Calculated properties

At the CCSD(T)//PBE0-D3(BJ) level, the gas-phase reaction PH2Ph → PH + C6H6 (remark: not checked against measurements; a structure keeps a stray imaginary mode) shows a reaction enthalpy ΔHr at T = 298 K of 188.9 kJ/mol.